DFT results

Cs2LuTa2O8 (P4/mmm)
functional: DFT (PBE)
density: 6.707 g/cm³
mean distance to the nearest neighbour: 2.296 Å
lattice constant a: 3.885 Å
lattice constant c: 15.27 Å
mean distance from the Lu site to its 12 nearest neighbours: 2.645 Å